DFT results

## Ga₄N₂PAs (I4̄2m, #121)
SevenNet-l3i5 (machine-learned potential) results
enthalpy of formation: -0.1 eV/atom

## InSbTeSSe (Pm, #6)
rVV10 results
enthalpy of formation: -0.2 eV/atom

## Hf₂AuCu (P4/mmm, #123)
HSE06 results
remark: doubtful: it includes the strain energy of another functional's geometry
enthalpy of formation: -0.2 eV/atom

## Pt₅ZnAl₂ (Cmmm, #65)
rSCAN results
remark: doubtful: it includes the strain energy of another functional's geometry
enthalpy of formation: -0.8 eV/atom

## In₃NAsSb (P3m1, #156)
TM results
remark: doubtful: it includes the strain energy of another functional's geometry
enthalpy of formation: 0.2 eV/atom

## Na₃Ba₂CaP₂Sb (Amm2, #38)
AM05 results
remark: doubtful: it includes the strain energy of another functional's geometry
enthalpy of formation: -0.7 eV/atom

## VMoP₂ (Pmc2₁, #26)
PBEsol results
enthalpy of formation: -0.8 eV/atom

## Pb₄Se₂STe (Cmmm, #65)
LDA results
enthalpy of formation: -0.5 eV/atom